DFT results

Formula & Symmetry & System & Functional & Remark & Result \\
\hline
Sn3Si2C3 & Fmm2 & - & r2SCAN+rVV10 & - & average DOS within approximately ±0.2 eV of the Fermi level 0.510 states/eV per atom \\
MgHg2S3 & Cmc21 & - & PBEsol & - & direction-averaged hole mass m$_h$ (harmonic mean) 0.300 m₀; G$_H$ 16.12 GPa; Young's modulus E in the Hill approximation 44.30 GPa; Poisson's ratio (Hill) 0.374; longitudinal wave velocity of the polycrystalline aggregate 3.676 km s⁻¹; polycrystalline shear wave velocity 1.649 km s⁻¹ \\
Co & R$\bar{3}$m & - & PBEsol+DMFT & - & highest long-lived on-site d-electron moment in the paramagnetic (PM) phase 0.720 μB; max. instantaneous d moment 1.608 μB; quasi-particle mass in units of the bare band mass 2.103 \\
BaSeI & Immm & cell parameters taken from BaTeI & r2SCAN & - & lowest ω$_{opt}$(Γ) (< 0 if imaginary) 39.76 cm^-1; average high-frequency dielectric constant 3.638; mean long-wavelength refractive index 1.907 \\
Al$_2$Ir & C2/m & - & PBEsol & - & cell volume per atom 14 A^3/atom \\
CsKRb$_2$Mg$_4$P$_4$ & I4mm & - & HSE06 & - & calculated minimum direct band gap 2.355 eV \\
Zn$_4$Pt$_2$GaSi & P$\bar{6}$m2 & - & HSE06 & - & average DOS within approximately ±0.2 eV of the Fermi level 0.134 states/eV per atom \\
WMo2Cr & F-43m & -0.75% biaxial strain in the (001) plane & r2SCAN & without LO-TO splitting & ω$_{max}$(Γ) 272 cm^-1 \\
Al$_8$P$_7$As & P3m1 & - & PBEsol & - & calculated minimum direct band gap 1.958 eV \\
In$_2$Ga$_2$S$_3$Te & P3m1 & - & LDA & doubtful: the gap is so narrow that the bands may be inverted & direction-averaged hole mass m$_h$ (harmonic mean) 0.265 m₀ \\
Ti$_3$MoNi$_2$ & P4/mmm & - & EAM (force field) & doubtful: it relaxed to a cell whose proportions differ from the given one's by over 8% & cell volume per atom 15 A^3/atom \\
Zr4NiCu & P4/mmm & - & OFR2 & - & formation energy per atom -0.2 eV atom⁻¹ \\
MnScAlS$_2$Se$_2$ & P1 & - & HSE06 & - & cell volume per atom 26 A^3/atom \\
TbCuP2 & I-4m2 & - & PBEsol & - & cell volume per atom 17 A^3/atom \\
Hf$_3$ZrIn$_2$ & P$\bar{3}$m1 & - & r2SCAN & - & average DOS within approximately ±0.4 eV of the Fermi level 0.900 states/eV per atom; highest Γ-point phonon frequency of the simulation cell 174.8 cm^-1; formation energy referenced to the P63/mmc phases of Zr$_2$In and Hf$_2$In 0.855 meV per atom \\
YScIn$_2$N$_4$ & P4mm & (001)-plane biaxial strain: +2% & PBEsol & - & lowest ω$_{opt}$(Γ) (< 0 if imaginary) -79.09 cm^-1 \\
Li$_2$CuVS$_3$Se & Cm & - & AM05 & - & formation energy referenced to the R3m phases of Cu$_3$VS$_3$Se and Li$_3$VS$_3$Se -5.449 meV per atom \\
Ta$_3$Nb$_2$Zn & P4/mmm & - & PBEsol & - & elastic modulus C$_{33}$ 273.4 GPa; elastic modulus C$_{44}$ 58.43 GPa; ħω_p (directional average) 5.479 eV; unscreened plasma energy in the basal plane 6.131 eV; intraband plasma energy for polarisation parallel to the c axis 3.858 eV; direction-averaged resistivity scaling figure of merit (ρ$_{0λ}$) 7.888 10⁻¹⁶ Ω m² \\
Ti4Pt4In2BiSb & I-4 & +3% uniaxial strain along [110] & PBEsol & without LO-TO splitting & ω$_{max}$(Γ) 253 cm^-1 \\
Ti$_3$Zn$_2$In & P4/mmm & - & HSE06 & - & average DOS within approximately ±0.2 eV of the Fermi level 0.759 states/eV per atom \\
Nb10SnPb & C2/m & -0.75% uniaxial strain along [100] & PET-OMAD-S (machine-learned potential) & - & lowest ω$_{opt}$(Γ) (< 0 if imaginary) 68.57 cm^-1 \\
In$_3$Al$_2$GaSb$_6$ & P31m & - & LDA & - & cell volume per atom 31 A^3/atom \\
Ag$_6$InSn & Fm$\bar{3}$m & - & MS2 & - & cell volume per atom 18 A^3/atom \\
TiSn2S6 & P-31m & - & HSE06+D3(BJ) & - & lowest ω$_{opt}$(Γ) (< 0 if imaginary) -46.80 cm^-1 \\